Calculated properties

| crystal | symmetry | functional | remark | electron effective mass m* [mₑ] |
|---|---|---|---|---|
| GaAl$_{4}$N$_{5}$ | I-4 | optPBE-vdW | doubtful | 0.28 |